{"compound": "V2O5", "space_group": "C2/m", "experiment": "V2O5 (Pmmn): formation enthalpy = -1556 kJ/mol (298 K)", "method": "mBEEF", "remark": "doubtful: it includes the strain energy of another functional's geometry", "ΔEf [eV atom⁻¹]": -2.46}